Computed values

1. CsHgBrCl2 (P21/m): LAK (remark: doubtful) directional harmonic mean hole mass ⟨1/m_h*⟩⁻¹ 2.477 m₀
2. TlInRuH6 (P312): DFT (r2SCAN) (remark: doubtful) directional harmonic mean hole mass ⟨1/m_h*⟩⁻¹ 2.694 m₀
3. Si5Sn (P3m1): BLYP (remark: doubtful: the gap is so narrow that the bands may be inverted) directional harmonic mean hole mass ⟨1/m_h*⟩⁻¹ 0.196 m₀
4. CuAgZnSiS4 (I-4): rSCAN directional harmonic mean hole mass ⟨1/m_h*⟩⁻¹ 0.584 m₀
5. SrCa2Sb2 (P-3m1): mBEEF directional harmonic mean hole mass ⟨1/m_h*⟩⁻¹ 0.537 m₀
6. ordered In0.5Ga0.5SbO4 (P-1): hybrid DFT (HSE06) directional harmonic mean hole mass ⟨1/m_h*⟩⁻¹ 1.427 m₀, G_Hill 100.6 GPa, isotropic Young's modulus in the Voigt–Reuss–Hill (VRH) scheme 258.2 GPa, highest Gamma-point phonon wavenumber of the calculated cell 805.1 cm⁻¹, mixing energy relative to GaSbO4 and InSbO4 in the P21/c structure 14.73 meV per atom, VRH Poisson's ratio 0.283
7. Hf2SnSSe5 (P3m1): rVV10 directional harmonic mean hole mass ⟨1/m_h*⟩⁻¹ 0.292 m₀, G_Hill 20.44 GPa, isotropic Young's modulus in the Voigt–Reuss–Hill (VRH) scheme 51.37 GPa, C11 110.5 GPa, C12 25.75 GPa
8. CaZnGa4O8 (F-43m): WC (remark: doubtful) directional harmonic mean hole mass ⟨1/m_h*⟩⁻¹ 3.961 m₀
9. Al5N2PAs2 (Cm): r²SCAN+SOC directional harmonic mean hole mass ⟨1/m_h*⟩⁻¹ 0.450 m₀
10. Li4NI (R-3m): DFT (r2SCAN) (remark: doubtful) directional harmonic mean hole mass ⟨1/m_h*⟩⁻¹ 0.988 m₀
11. In6P3SbAs2 (Cm): TASK directional harmonic mean hole mass ⟨1/m_h*⟩⁻¹ 0.170 m₀
12. ordered Mg0.4Cd0.4Zn0.2S (I-4m2): DFT (PBEsol) directional harmonic mean hole mass ⟨1/m_h*⟩⁻¹ 0.504 m₀, G_Hill 19.81 GPa, isotropic Young's modulus in the Voigt–Reuss–Hill (VRH) scheme 53.75 GPa, C11 96.16 GPa, C12 36.44 GPa
13. ordered Sc0.4In0.4Al0.2N (R-3m): HLE17 directional harmonic mean hole mass ⟨1/m_h*⟩⁻¹ 0.734 m₀
14. AlAsO4 (aluminium arsenate) (Cmmm): DFT (LDA) directional harmonic mean hole mass ⟨1/m_h*⟩⁻¹ 1.228 m₀
15. BiSbO4 (bismuth antimonate) (I4_1/a): DFT (PBEsol) directional harmonic mean hole mass ⟨1/m_h*⟩⁻¹ 1.477 m₀, highest Gamma-point phonon wavenumber of the calculated cell 679.2 cm⁻¹
16. ordered In0.5GaAl0.5O3 (P1): r²SCAN+D3(BJ) (remark: doubtful) directional harmonic mean hole mass ⟨1/m_h*⟩⁻¹ 2.430 m₀
17. Li2MgCl4 (Cmmm): SCAN+rVV10 directional harmonic mean hole mass ⟨1/m_h*⟩⁻¹ 1.321 m₀
18. HfZrRh2As2 (R3m): LAK directional harmonic mean hole mass ⟨1/m_h*⟩⁻¹ 0.289 m₀
19. HfThI8 (I-4m2): EV93 directional harmonic mean hole mass ⟨1/m_h*⟩⁻¹ 0.686 m₀
20. ordered Zn0.8Hg0.2S0.2Te0.8 (R3m): r²SCAN+D4 (remark: doubtful: the gap is so narrow that the bands may be inverted) directional harmonic mean hole mass ⟨1/m_h*⟩⁻¹ 0.190 m₀
21. Pb2MgSSe2 (Imm2): mBEEF directional harmonic mean hole mass ⟨1/m_h*⟩⁻¹ 0.239 m₀
22. BeAg2GeSe4 (I-4): DFT (PBEsol) directional harmonic mean hole mass ⟨1/m_h*⟩⁻¹ 0.210 m₀, G_Hill 19.81 GPa, isotropic Young's modulus in the Voigt–Reuss–Hill (VRH) scheme 53.81 GPa, C11 86.37 GPa, C12 56.88 GPa
23. BaSrCdBr6 (Imm2): GAM (remark: doubtful) directional harmonic mean hole mass ⟨1/m_h*⟩⁻¹ 1.119 m₀
24. CdBe3Se3Te (R3m): mTASK directional harmonic mean hole mass ⟨1/m_h*⟩⁻¹ 0.423 m₀
25. Sr3NF3 (P21/m): GLLB-SC (remark: doubtful) directional harmonic mean hole mass ⟨1/m_h*⟩⁻¹ 5.823 m₀
26. Ba4PbTeSe4 (I4/m): DFT (PBEsol) directional harmonic mean hole mass ⟨1/m_h*⟩⁻¹ 0.251 m₀, G_Hill 21.30 GPa, isotropic Young's modulus in the Voigt–Reuss–Hill (VRH) scheme 54.28 GPa, C11 83.14 GPa, C12 22.18 GPa
27. InAl2P3 (Imm2): GLLB-SC directional harmonic mean hole mass ⟨1/m_h*⟩⁻¹ 0.381 m₀
28. CdZn2S3 (I-4m2), +2.25% (001) biaxial strain, out-of-plane dimension fixed: DFT (r2SCAN) directional harmonic mean hole mass ⟨1/m_h*⟩⁻¹ 0.411 m₀, strain energy 9.253 meV per atom, average in-plane stress (tensile positive) 3.130 GPa
29. AgAlTe2 (silver aluminium telluride) (R-3m): DFT (PBEsol) (remark: doubtful: the gap is so narrow that the bands may be inverted) directional harmonic mean hole mass ⟨1/m_h*⟩⁻¹ 0.381 m₀
30. CsRb5OTe2 (Cm): DFT (PBEsol) (remark: doubtful) directional harmonic mean hole mass ⟨1/m_h*⟩⁻¹ 4.415 m₀
31. Fe3TiSi2 (P-3m1): DFT (r2SCAN) directional harmonic mean hole mass ⟨1/m_h*⟩⁻¹ 0.506 m₀, G_Hill 169.8 GPa, isotropic Young's modulus in the Voigt–Reuss–Hill (VRH) scheme 417.4 GPa, highest Gamma-point phonon wavenumber of the calculated cell 368.3 cm⁻¹, mixing energy relative to FeSi and FeTi in the Pm-3m structure -191.3 meV per atom, VRH Poisson's ratio 0.229
32. SrMg2S3 (P-3m1): OFR2 directional harmonic mean hole mass ⟨1/m_h*⟩⁻¹ 0.505 m₀